## vanadium(V) oxide arsenate (VAsO5) in P4/nmm, No. 129
TASK results
strong optical absorption onset E_onset at 10 μm⁻¹: 3.414 eV
reflectivity at 589 nm: 13.05 %
refractive index n (λ = 589 nm): 2.131
imaginary part of the refractive index at 589 nm: 0.000
refractive index n (λ = 193 nm): 2.584
imaginary part of the refractive index at 193 nm: 1.079

## CaNiF6 in R-3, No. 148, (11-20) plane strained biaxially by +3.6%, remaining dimensions unchanged
HSE06 results
strong optical absorption onset E_onset at 10 μm⁻¹: 4.515 eV
reflectivity at 589 nm: 5.642 %
refractive index n (λ = 589 nm): 1.623
imaginary part of the refractive index at 589 nm: 0.000
refractive index n (λ = 193 nm): 2.323
imaginary part of the refractive index at 193 nm: 0.039

## Sr2SeI2 in P-3m1, No. 164, same cell size and shape as Sr2TeI2
DD-r²SCANH results
remark: doubtful: the result may have an error that comes from the set-up or the analysis
strong optical absorption onset E_onset at 10 μm⁻¹: 5.437 eV
reflectivity at 589 nm: 9.461 %
refractive index n (λ = 589 nm): 1.889
refractive index n (λ = 193 nm): 2.317
imaginary part of the refractive index at 193 nm: 0.676

## As2SeO6 in Ccce, No. 68
TASK results
strong optical absorption onset E_onset at 10 μm⁻¹: 3.331 eV
reflectivity at 589 nm: 19.83 %
refractive index n (λ = 589 nm): 2.606
imaginary part of the refractive index at 589 nm: 0.009
refractive index n (λ = 193 nm): 2.377
imaginary part of the refractive index at 193 nm: 1.635

## BaAg2SnSe3Te in P1, No. 1
r2SCAN results
strong optical absorption onset E_onset at 10 μm⁻¹: 2.122 eV
reflectivity at 589 nm: 29.46 %
refractive index n (λ = 589 nm): 3.306
imaginary part of the refractive index at 589 nm: 0.453
refractive index n (λ = 193 nm): 1.638
imaginary part of the refractive index at 193 nm: 1.983

## Ba3PSb in Pmmn, No. 59
DD-r²SCANH results
strong optical absorption onset E_onset at 10 μm⁻¹: 2.137 eV
reflectivity at 589 nm: 32.88 %
refractive index n (λ = 589 nm): 3.631
imaginary part of the refractive index at 589 nm: 0.439
refractive index n (λ = 193 nm): 1.305
imaginary part of the refractive index at 193 nm: 1.778

## La2FeCoO6 in R-3, No. 148
PBEsol results
strong optical absorption onset E_onset at 10 μm⁻¹: 0.639 eV
reflectivity at 589 nm: 23.21 %
refractive index n (λ = 589 nm): 2.028
imaginary part of the refractive index at 589 nm: 1.181
refractive index n (λ = 193 nm): 2.078
imaginary part of the refractive index at 193 nm: 1.427

## In3GaAl2Sb5P in Cm
LAK results
strong optical absorption onset E_onset at 10 μm⁻¹: 1.704 eV
reflectivity at 589 nm: 40.56 %
refractive index n (λ = 589 nm): 4.188
imaginary part of the refractive index at 589 nm: 1.125
refractive index n (λ = 193 nm): 0.871
imaginary part of the refractive index at 193 nm: 2.192

## SnCdSSe in P2/m, No. 10
mBJ results
strong optical absorption onset E_onset at 10 μm⁻¹: 1.782 eV
reflectivity at 589 nm: 44.93 %
refractive index n (λ = 589 nm): 4.564
refractive index n (λ = 193 nm): 1.167
imaginary part of the refractive index at 193 nm: 1.850

## Sc2VAsO8 in Amm2, No. 38
RS-DDH results
strong optical absorption onset E_onset at 10 μm⁻¹: 6.118 eV
reflectivity at 589 nm: 9.450 %
refractive index n (λ = 589 nm): 1.888
imaginary part of the refractive index at 589 nm: 0.000
refractive index n (λ = 193 nm): 2.613
imaginary part of the refractive index at 193 nm: 0.410

## MgPbHg6Se8 in Pm, No. 6
HSE06 results
strong optical absorption onset E_onset at 10 μm⁻¹: 2.137 eV
reflectivity at 589 nm: 28.61 %
refractive index n (λ = 589 nm): 3.241
imaginary part of the refractive index at 589 nm: 0.416
refractive index n (λ = 193 nm): 2.154
imaginary part of the refractive index at 193 nm: 1.304

## LiAgAl2Sn2Se8 in Imm2, +0.5% uniaxial strain along [001]
GW (G0W0@PBEsol) results
strong optical absorption onset E_onset at 10 μm⁻¹: 2.689 eV
reflectivity at 589 nm: 24.63 %
refractive index n (λ = 589 nm): 2.925
imaginary part of the refractive index at 589 nm: 0.346
refractive index n (λ = 193 nm): 2.087
imaginary part of the refractive index at 193 nm: 2.311